1. Cl segregant at the N-terminated Ir(111)/TiN(111) coincidence interface, 1.02 nm² of interface per solute atom, surface cell ratio 16:13, relative rotation 13.9°, residual TiN strain 0.8% / 0.8%: PBEsol (remark: the same calculation in r2SCAN missed its lab check; an idealized interface, with no sites tried inside the TiN) free-surface minus interface segregation energy per solute atom (Rice-Wang, negative = embrittling), with the solute on the Ir fracture surface -2.51 eV
2. a shorted capacitor of tetragonal (P4mm) BaTiO3 (001) between SrO-ended SrRuO3(001) electrodes, 17 cation planes thick, ending in TiO2, at -2.2% biaxial strain, cubic perovskite SrRuO3 strained to fit the film, abrupt single-domain model, at the interface that the polarization points toward: r2SCAN+rVV10 (remark: not checked against measurements) interfacial Ti–Sr contact density (Ti in the film, Sr in the electrode) 26.6 per nm², minimum distance between Ti in the film and Sr in the electrode 3.37 Å, average contact length d_avg from titanium in the film to strontium in the electrode 3.37 Å, interfacial Ba–Sr contact density (Ba in the film, Sr in the electrode) 6.6 per nm², minimum distance between Ba in the film and Sr in the electrode 4.08 Å, average contact length d_avg from barium in the film to strontium in the electrode 4.08 Å
3. CoSi2 [Fm-3m], free-standing 1.74 nm thick (111) film, 17 atomic layers, both faces Si-terminated and cut 1.53 Å above the next Si layer, 300 K, current along [10-1]: PBEsol on rescaled r2SCAN geometries (remark: not checked against measurements) Sharvin conductance per unit width with E_F shifted by -0.2 eV 17.9 G₀/nm, Sharvin conductance per unit width with E_F shifted by -0.1 eV 16.6 G₀/nm, Sharvin conductance per unit width with E_F shifted by +0.1 eV 16.1 G₀/nm, Sharvin conductance per unit width with E_F shifted by +0.2 eV 15.2 G₀/nm
4. Nb [Im-3m], free-standing 1.24 nm diameter [111] nanowire, 19 atoms per repeat: r2SCAN fraction of bulk bonds broken in the ideal cut (bond cutoff 3.45 Å) 23 %, fraction of atoms with CN < CN_bulk in the ideal bulk-truncated structure 63 %
5. atomic N adsorbed on clean Ge(100)-p(2×2) with buckled dimers, θ = 0.78 nm⁻²: r2SCAN+rVV10 (remark: the gap nearly closes, so it's sensitive to the cell and method; a bond of the surface opens) surface deformation energy 1.87 eV, interaction energy (E_int) of the distorted fragments, adsorbate and surface -5.57 eV, E_c^nl contribution to E_ads -0.11 eV, change in zero-point energy upon adsorption 0.09 eV, highest harmonic wavenumber of the adsorbate 709 cm^-1
6. reaction Cu(CH₃N(CH₃)CH₂C(CH₃)O)* → Cu* + CH₃N(CH₃)CH₂C(CH₃)O* on Al-terminated θ-CuAl₂(001): rev-vdW-DF2 (remark: this method puts whole depositions too far uphill; the surface itself rearranges) energy change of the surface reaction, each species adsorbed on its own -0.34 eV
7. low-cristobalite SiO₂(101) with 4.9 single silanol groups per square nanometre, reaction O-SiMe3* + [AlMe2(OiPr)]2 → O-Al2Me3(OiPr)2* + SiMe4 (inhibitor's displacement; following O-H* + SiMe3(NMe2) → O-SiMe3* + HNMe2; the grafted Si is bonded to one O of the surface), 1.63 nm² surface cell: rev-vdW-DF2//r2SCAN+rVV10 (remark: not checked against measurements) barrier height referenced to the adsorbed state 2.83 eV, E_TS − E(separated reactants) 2.01 eV, barrier for the back reaction of the adsorbed products 3.17 eV, E_a,overall incl. desorption (largest energy increase from any state to a later one) 2.83 eV
8. ZnGaInO₄ [#10], (N_O–Al_Zn) defect complex, Ga and Zn ordered in rows, charge +1, spin 1/2, on the O site with 2 Ga and 2 Zn at a mean 2.03 Å, about Cs symmetry, nucleus: Al with 4 O at 1.79 to 2.22 Å and 1 N at 1.91 Å, part of the defect, 1.91 Å from the atom with the most spin: HSE06 e²qQ/h of ²⁷Al 6.42 MHz, asymmetry parameter η 0.24, integrated spin magnetization in the atom's Voronoi volume -0.005 electrons, s-orbital spin population in the atom's PAW sphere -0.004 electrons, p contribution to the site's PAW-sphere spin magnetisation -0.005 electrons, integrated d spin density inside the atomic PAW sphere 0.001 electrons
9. alpha-Al₂O₃ [#167], Mo_Al center, lowest formation energy configuration for each q: r2SCAN (remark: the supercell may bias an open shell's anisotropy; not checked against measurements) slope of the defect formation energy versus biaxial strain in the (001) plane (tensile positive) for charge state 0 -249 meV/%, slope of defect formation energy vs. axial tensile strain, uniaxial stress in the [100] direction, q = 0 -88 meV/%
10. Ni₂Si [#62]: r2SCAN bulk modulus B (uniform strain, no internal relaxation) 226 GPa
11. the transition state of the gas-phase oxidative addition RuCl2(CO)2 + HCl → RuHCl3(CO)2, singlet path: ωB97X-D3(BJ) modulus of the imaginary frequency ω‡ 393 cm^-1, sum of Hirshfeld charges on the atoms of the first reactant 0.13 e
12. Ti(CH3CH(CH3)OH)(CH3CH(CH3)O)2N adsorbed on N/Ti-terminated TiN(100): rev-vdW-DF2 maximum C-O bond length within the adsorbate 1.47 Å, adsorbate Ti–N bond length 1.75 Å
13. aqueous-phase [Fe(H₃SiO₄)₂(H₂O)₄]+, octahedral, sextet, ligand bound by 2 O, protonated at O ×6; ligand, in any protonation state: silicate: ωB97M-V/SMD//B3LYP-D4 with 12 explicit outer waters net intrinsic atomic orbital charge of the outer-sphere water molecules 0.57 e
14. HF-mediated splitting of the Ti–O bond in the Ti(OH)₃-OSi(OH)₃ cluster model of titanium silicate in aqueous media, 3 additional explicit water molecules, 1 M etchant, pathway in which the metal first binds the incoming group: LC-ωPBE-D3(BJ)/SMD//B3LYP-D4 (remark: this method missed its lab check; includes the metal's uptake of water; the metal may hold too few waters; forms with a further bridge, which can be much lower, were left out) G(reactant complex) − G(separated reactants) at 25 °C 12.1 kJ/mol, Gibbs free energy of the first transition state (Ti-F bond formation and H transfer) relative to the separated reactants at 25 °C 18.1 kJ/mol, free-energy difference at 25 °C (first intermediate, with the bond intact and a non-water entering group attached to the metal, minus separated reactants) -26.9 kJ/mol, ΔG‡(TS2, H transfer) measured from the separated reactants at 25 °C 1.3 kJ/mol, Gibbs free energy change at 25 °C from the separated reactants to the second intermediate, with the bond intact and a new non-water ligand on the metal center -3.2 kJ/mol, ΔG‡ for Ti-O bond cleavage via TS3 measured from the separated reactants at 25 °C 6.3 kJ/mol
15. gas-phase ion-pair formation e⁻ + GeMe(NH2) → GeMe⁺ + NH2⁻ + e⁻: r2SCAN-D4//ωB97X-D3(BJ) (remark: not checked against measurements) thermodynamic threshold energy at 0 K 10.24 eV
16. anatase-structured TiO₂–GeO₂ ordered as a (001) superlattice, period of 1 + 1 cation planes, relaxed to zero stress: PBEsol (remark: not checked against measurements) energy relative to 0.5 anatase TiO2 + 0.5 rutile GeO2 141.1 meV per formula unit
17. an In dangling bond (backed by two P and one O) near the interface of Al2O3 on In-terminated InP(001), 0.5 Å into the InP from interface 1, the upper cation-terminated (001) face of InP against Al2O3, total charge +1, reaction: In-H + H in a bond of the channel → bare In + H2: r2SCAN (remark: one path at one site in one model; the bonds that change differ from those named; an end point may not be fully relaxed; the path dips below its start; only H's modes are counted; not checked against measurements) zero-point energy of the transition state minus that of the reactant state, with hydrogen -0.115 eV, ZPE(TS) − ZPE(initial state), D isotope -0.081 eV, zero-point shift of the backward barrier, protium -0.069 eV, zero-point energy correction to the reverse barrier for deuterium -0.048 eV, ZPE correction to the reaction energy (H) -0.046 eV, zero-point vibrational energy (ZPVE) correction to the energy of reaction, deuterium case -0.033 eV
18. tetragonal GeO₂, W_Ge center, lowest formation energy configuration for each q: HSE06 (remark: not checked against measurements) (+/0) donor level above the valence band 3.38 eV, rate of change with pressure of E_T − E_V for the (+1/0) level 8 meV/GPa, pressure dependence of the (+1/0) level depth below E_C, d(E_C − E_T)/dP 44 meV/GPa
19. the gas-phase ion-pair formation e⁻ + HfF2Cl → HfF2⁺ + Cl⁻ + e⁻: r2SCAN-D4//ωB97X-D3(BJ) (remark: not checked against measurements) thermodynamic threshold energy at 0 K 9.28 eV
20. Pt₃Si [#62], r2SCAN-relaxed structure, c < a < b: PBEsol product of bulk resistivity and electron mean free path for current along a, with constant mean free path 35.6 ×10⁻¹⁶ Ω m², b-axis ρ₀λ figure of merit in the constant-mean-free-path approximation 24.0 ×10⁻¹⁶ Ω m², ρλ along the c axis at constant λ 29.5 ×10⁻¹⁶ Ω m², resistivity × mean free path (constant MFP, based on direction-averaged conductivity) 28.9 ×10⁻¹⁶ Ω m²
21. surface reaction Si₃H₈_ad → SiH₃SiH₂SiH₂_ad + H_ad on Si-terminated MoSi₂(112) (tetragonal phase) in the presence of 12.1 coadsorbed O per nm², surface cell area 1.24 nm²: RPBE//rev-vdW-DF2 (remark: the surface itself rearranges; the layer has a lower arrangement that the search missed; may include a further rebuilding of the surface; the saddle is mainly another motion than the bond's breaking) E_a of the reverse step, with the products adsorbed apart as the reference 1.10 eV
22. gas-phase ion-pair formation e⁻ + In(iPr)2 → In(iPr)⁺ + iPr⁻ + e⁻: ωB97M-V//ωB97X-D3(BJ) (remark: not checked against measurements) thermodynamic threshold energy at 0 K 7.69 eV
23. gas-phase dissociative ionization e⁻ + BCl(OiPr) → B(OiPr) + Cl⁺ + 2 e⁻: B2GP-PLYP-D3(BJ)//ωB97X-D3(BJ) (remark: not checked against measurements) thermodynamic threshold energy at 0 K 16.06 eV
24. dissociation of adsorbed CH₃CHCH₃ into CH₃CCH₃* and H* on Al-terminated Al₃Ti(110): rev-vdW-DF2 (remark: not checked against measurements) energy change of the surface reaction, each species adsorbed on its own 0.44 eV
25. RuH₂(PF₃) adsorption on Ru/Si-terminated CsCl-type RuSi(110): rev-vdW-DF2 Bader charge on the adsorbate (net) -0.81 e, work function change upon adsorption at one adsorbate per 0.97 nm² 0.28 eV, highest harmonic vibrational frequency of the adsorbate 1486 cm^-1
26. Mn at the Σ7 (0001) twist grain boundary in hcp Ru, substituting for Ru 3.2 Å from the boundary plane, one solute atom per 1.33 nm²: r2SCAN (remark: this method missed its lab check) impurity segregation energy with respect to the substitutional position in bulk Ru (negative = attractive) 0.02 eV
27. InMe3 adsorbed on amorphous HfO2 with 6.7 OH per nm², molecularly adsorbed at 0.84 per nm²: ωB97M-V//r2SCAN+rVV10 (remark: not checked against measurements; one small patch, and a learned potential made the glass) E_ads (negative for stable adsorption) -1.24 eV
28. freestanding (1̄11)-oriented monoclinic ZrO₂ (P21/c) thin film with a thickness of 6 cation layers, clean surfaces, 2 Gd substituting for Zr and 1 O vacancy per 44 Å² cell, dopants in the central layers: LDA on r2SCAN+rVV10 geometries (remark: not checked against measurements) energy of solution of bixbyite Gd₂O₃ with formation of monoclinic ZrO₂ 0.594 eV per Gd, abs. change in face-to-face E_vac offset (doped vs. undoped) 0.41 eV
29. gas-phase oxidative addition of SiH₂Cl₂ to Ru(tmm)(CO)₂ to give RuH(SiHCl₂)(tmm)(CO)₂, tmm: trimethylenemethane: PBE0-D3(BJ)//ωB97X-D3(BJ) (remark: the same calculation in ωB97M-V missed its lab check on transition metals' reaction enthalpies; a species has a lower, rearranged form; the bond is only partly broken in the product) enthalpy change of the reaction at 298 K -134.7 kJ/mol
30. Sr–Lu pair (neutral atoms, isolated), lowest state identified, atoms colliding head-on, vs. initial relative kinetic energy: scalar-relativistic LDA (remark: not checked against measurements) internuclear separation at closest approach for E = 1 eV 2.397 Å, internuclear separation at closest approach for E = 3 eV 2.117 Å, internuclear separation at closest approach for E = 10 eV 1.778 Å, internuclear separation at closest approach for E = 30 eV 1.485 Å, internuclear separation at closest approach for E = 100 eV 1.179 Å, internuclear separation at closest approach for E = 300 eV 0.928 Å
31. formation of the Cl⁺ fragment ion from gaseous MoCl₃(NH₂)⁺ by neutral loss of MoCl₂(NH₂): ωB97M-V//ωB97X-D3(BJ) (remark: not checked against measurements) D(0 K) 8.15 eV
32. V_O defect in amorphous In-Ga-Zn oxide, In/Ga/Zn = 1/1/4, 156-atom cell, configuration 2, Fermi energy at the conduction band edge, ½O₂ reference: HSE06 (relaxed in HSE06) (remark: a learned potential made the glass; not checked against measurements; corrected for the glass's own relaxation) combined formation (lowest) and long-range migration energy, E_f + E_b, in the +2 charge state 3.58 eV